DFT results

| Formula | Space group | System | Functional | Result | measured |
|---|---|---|---|---|---|
| AsBr₄S₄Sb₃ | P1 | (102) face | r2SCAN+rVV10 | surface formation energy 0.25 J/m^2 | - |
| HfPd2Pt6 | P63/mcm | - | r²SCAN | mass per unit volume 18.52 g/cc; energy above the convex hull of competing phases 39 meV per atom; cohesion energy 5.91 eV atom⁻¹; DOS at E_F 0.84 per eV per atom | - |
| Rb5Li4CuMg2Zn3TeS9 | Imm2 | - | r2SCAN+rVV10 | modulus of rigidity (G) 20 GPa; elastic modulus (E) 51 GPa | - |
| Br₁₈Cs₆InPb₅ | P2₁ | - | r2SCAN+rVV10 | net magnetic moment μ 0.00 μB/atom | - |
| Ge₂N₂Nb₃ | P6̄m2 | (0001) face, slab: large | learned potential, on a structure that it relaxed and DFT didn't | CO adsorption energy from a machine learning potential (structure relaxed with that potential, not DFT) -0.10 eV | - |
| Bi₇S₁₂Y | P2₁/m | - | r2SCAN+rVV10 | mass per unit volume 6.58 g/cc; energy above the convex hull of competing phases 15 meV per atom; cohesion energy 3.64 eV atom⁻¹ | - |
| Gd₃O₁₂Y₅ | P1 | - | r²SCAN | formation energy -3.81 eV atom⁻¹ | - |
| Ni₂Sb₂Tb | P4/nmm | - | r²SCAN | atomic volume 19.2 A^3/atom | - |
| AsB₂P | P4̄m2 | (212) face | r²SCAN | surface formation energy 1.82 J/m^2 | - |
| wurtzite CdSe | P6₃mc | - | HSE06+D3 | calculated smallest direct gap 1.64 eV; calculated band gap with SOC 1.51 eV; mass per unit volume 5.73 g/cc; energy above the convex hull of competing phases -346 meV per atom | band gap 1.7 eV (hexagonal), band gap 1.74 eV (300 K), density 5.66 g/cm³ |
| O₈Sn₃Zr | P4̄2₁m | - | r²SCAN | incompressibility 207 GPa | - |
| HgMoTe₂ | P6̄m2 | - | r2SCAN+rVV10 | atomic volume 26.7 A^3/atom | - |
| CdGa₄In₂Mg₄O₂₄P₄ | C2/m | - | r2SCAN+rVV10 | net magnetic moment μ 0.00 μB/atom | - |
| FO₃SbZn | Cm | - | HSE | calculated energy band gap 3.04 eV | - |
| Pd₂PtTa | I4/mmm | - | LDA | formation energy -0.62 eV atom⁻¹ | - |
| Cd5OS4 | I-4m2 | - | r²SCAN | atomic volume 23.1 A^3/atom | - |
| Na₆O₈Se | P2₁/m | treated as non-magnetic | r²SCAN | formation energy -1.28 eV atom⁻¹ | - |
| Li2ZnTi21Se42I | R3 | - | r2SCAN+rVV10 | formation energy -1.27 eV atom⁻¹ | - |
| Ca₂CsLiO₁₀Re₂ | P4/nmm | - | r²SCAN | net magnetic moment μ 0.00 μB/atom | - |
| AgSn₂Y | P4/mmm | (111) face | r²SCAN | E_vac − E_F 4.01 eV | - |
| Ca₄FeMo₂NiO₁₂ | P1̄ | - | r2SCAN+U | mass per unit volume 4.74 g/cc; energy above the convex hull of competing phases 23 meV per atom | - |
| beta-As₂BaZn₂ | I4/mmm | (103) face | r²SCAN | surface formation energy 0.46 J/m^2 | - |
| Se₂Sn | P2/m | (001) face | r2SCAN+rVV10 | surface formation energy 0.18 J/m^2 | - |
| Bi₂MgO₆ | P321 | - | r²SCAN | incompressibility 122 GPa | - |
| LaAlBr6 | P4122 | - | HSE | calculated smallest direct gap 4.89 eV | - |
| Sr4Zn4Ge19 | I-43m | - | r²SCAN | incompressibility 64 GPa | - |
| MnAlTi5TaO16 | P2 | - | r2SCAN+U | atomic volume 10.1 A^3/atom | - |
| orthorhombic BeSiN2 | Pna21 | - | evGW0 | calculated energy band gap 7.58 eV | - |
| TcV₄ | I4/m | - | r²SCAN | mass per unit volume 7.51 g/cc; energy above the convex hull of competing phases -2 meV per atom; cohesion energy 5.24 eV atom⁻¹; DOS at E_F 1.06 per eV per atom | - |
| ordered Hf₀.₅Ti₀.₅O₂ | Pca2₁ | (100) face | r²SCAN | E_ad of NH₃ on a metal(loid) cation -1.61 eV | - |
| Nd₂O₇SbY | C222₁ | - | GGA-PBEsol | mass per unit volume 6.49 g/cc; energy above the convex hull of competing phases 36 meV per atom | - |
| Cd₄MnPd₅ | P4/mmm | (105) face | RPBE | E_ads(H) from RPBE -0.19 eV | - |